Formula, Symmetry, Method, "ħω_p (intraband, unscreened) [eV]", Smallest principal Drude plasma energy ħω_p [eV], Lowest plasmon frequency [eV], Plasmonic quality factor −ε1/ε2 at 633 nm, αs (opaque sample) [%], Light transmittance τv of a 10 nm layer [%]
HfNb3V8, P3m1, DFT-r2SCAN, 2.58, 2.45, 10.09, 0.00, 36, 11